{"compound": "(101)-oriented alpha-cristobalite SiO2 with 4.9 Q3 Si-OH surface sites per nm²", "system": "band of the O-H stretch of weakly hydrogen-bonded OH bonded to Si (one mode per cell) at the reacting site after the step O-HfCl3* + N2H4 → O-HfCl2(NHNH2)* + HCl (earlier: HfCl4 binds at O-H and loses Cl as HCl), cell covering 1.6 square nanometres", "method": "rev-vdW-DF2", "remark": "such values missed their lab check in r2SCAN+rVV10; the product may have lower forms", "harmonic wavenumber [cm-1]": 3606}
{"compound": "amorphous InGaZnO4 (a-InGaZnO4)", "system": "Ga atom (bonded to 4 O; 3.59 Å from the defect) at an O vacancy holding one H (charge +1; as H on metal; the missing O was bonded to 1 In and 3 Zn; nearest metals Zn at 1.9 Å, Zn at 2.0 Å, In at 2.0 Å, Zn at 2.8 Å and Zn at 3.3 Å)", "method": "LAK on r²SCAN geometries", "remark": "such values missed their lab check; a learned potential made the glass; includes a lasting rearrangement of the glass", "quadrupole coupling C_Q of ⁷¹Ga [MHz]": 16.4}
{"compound": "Si", "system": "B(Si)-Cu(i) associate, charge state 0, C_3v symmetry", "method": "HSE06 at r²SCAN's lattice", "remark": "further local modes may be missing", "bond length B-Si (the shortest at the defect, 64-site cell, one k-point) [Å]": 2.073}
{"compound": "a 6-atom W cluster on Ru(0001)", "system": "lowest flat-lying form", "method": "r²SCAN+rVV10", "remark": "the program warned about an electronic state", "shortest W-W distance within the cluster [Å]": 2.49, "shortest distance to a surface Ru atom [Å]": 2.40, "net Bader charge on the cluster [e]": 1.76, "net Hirshfeld spin moment on the cluster [μB]": 1.0, "adhesion energy against the free cluster frozen in this shape (positive if bound) [eV]": 24.94}